cubic yttrium(III) oxide, zirconium dopant on an yttrium site paired with a calcium dopant on an yttrium site, charge -1, spin 1/2, on the Y site with 6 O at a mean 2.28 Å and the Y site with 6 O at a mean 2.28 Å, about C1 symmetry, nucleus: Y with 6 O at 2.24 to 2.39 Å, 3.8 Å from the atom with the most spin
functional: PBEsol on HSE06 geometries
remark: hardly checked against measurements for such a metal; the orbital term is left out, and may be large; the isotropic part lacks core polarization
⁸⁹Y Fermi contact coupling a_iso: -17.0 MHz
⁸⁹Y dipolar hyperfine coupling constant T (A∥ = A_iso + 2T): -2.16 MHz